First-principles data

Formula & Space group & System & Theory & Computed band gap [eV] \\
\hline
tetragonal InFe2Hf2 & P4/mbm, #127 & on the lattice of Ti2Fe2In & TM & 0.00 \\
tetragonal PbAu3Sr & P4/nmm, #129 & - & HSE06 & 0.00 \\
Y2ZrO3 & P-3m1 & - & AM05 & 0.00 \\
Ti2ZrSeTe5 & P3m1 & on the lattice of Hf2ZrSeTe5 & vdW-DF3-opt2 & 0.00 \\